Computed values

HSE06 hybrid DFT gives the (100) tetragonal RuRh₈ surface (I4/mmm, tetragonal) (4.0 Å slab) a N(E) within ~0.2 eV of EF of 0.682 states/eV per atom.